Formula; Space group; System; Functional; Remark; Result
ZrSnBr6; C2/m; 2D form, 2 layers; MGGAC; doubtful; direction-averaged hole mass mh (harmonic mean) 0.311 m₀
As3SeS2Cl3; R3; -; r²SCAN+D3(BJ); -; "direction-averaged hole mass mh (harmonic mean) 0.928 m₀; highest phonon frequency at q = 0 for the cell used in the calculation 334.6 1/cm; energy of mixing ΔE_mix (reference states: AsSeCl and AsSCl, both in space group P3m1) 0.440 meV per atom"
GaInSSe; Cm; 2D form, 2 layers; r²SCAN+D3(BJ); -; direction-averaged hole mass mh (harmonic mean) 1.687 m₀
B5P2AsBi2; P1; -; HSE06; -; "direction-averaged hole mass mh (harmonic mean) 0.350 m₀; Voigt–Reuss–Hill shear modulus 117.7 GPa; Hill Young's modulus EH 271.1 GPa; Poisson's ratio (Hill) 0.151; longitudinal sound speed in the polycrystalline material 6.494 km s⁻¹; transverse sound velocity vt of the polycrystalline aggregate 4.163 km s⁻¹"
KGeVCl6; P312; -; r²SCAN; doubtful; direction-averaged hole mass mh (harmonic mean) 3.172 m₀
Li4TeSeO8; P2221; -; LDA; doubtful; direction-averaged hole mass mh (harmonic mean) 3.449 m₀
Ag6AsPS6; R3; -; r²SCAN; -; "direction-averaged hole mass mh (harmonic mean) 0.567 m₀; energy of mixing ΔE_mix (reference states: Ag3AsS3 and Ag3PS3, both in space group R3c) 0.144 meV per atom"
scheelite VLuO4; -; -; HSE06; -; direction-averaged hole mass mh (harmonic mean) 2.236 m₀
HgO; C2/c; -; PBEsol+D3; doubtful; direction-averaged hole mass mh (harmonic mean) 1.149 m₀
B5PAs3Sb; R3m; -; r²SCAN; -; direction-averaged hole mass mh (harmonic mean) 0.276 m₀
FrNa2AsS4; I-42m; -; SCAN+rVV10; -; direction-averaged hole mass mh (harmonic mean) 1.460 m₀
ScRa2SbO6; Fm-3m; -; r²SCAN-L; doubtful; direction-averaged hole mass mh (harmonic mean) 1.405 m₀
K4Ba4Hg4BiSb3; P-43m; -; GGA-PBEsol; -; "direction-averaged hole mass mh (harmonic mean) 0.287 m₀; Voigt–Reuss–Hill shear modulus 15.49 GPa; Hill Young's modulus EH 38.69 GPa; highest phonon frequency at q = 0 for the cell used in the calculation 131.8 1/cm; energy of mixing ΔE_mix (reference states: KBaHgBi and KBaHgSb, both in space group F-43m) 0.085 meV per atom; Poisson's ratio (Hill) 0.249"
Pt3MnO8; R-3m; -; rVV10; not the ground state; "direction-averaged hole mass mh (harmonic mean) 5.139 m₀; highest spin moment of any atom 2.817 Bohr magnetons"
Sc4Si3GeO14; P1; -; GGA-PBEsol; -; "direction-averaged hole mass mh (harmonic mean) 1.829 m₀; energy of mixing ΔE_mix (reference states: Sc2Si2O7 and Sc2Ge2O7, both in space group P21/c) 3.849 meV per atom"
double perovskite PtLa2MgO6; -; -; r²SCAN; -; direction-averaged hole mass mh (harmonic mean) 2.046 m₀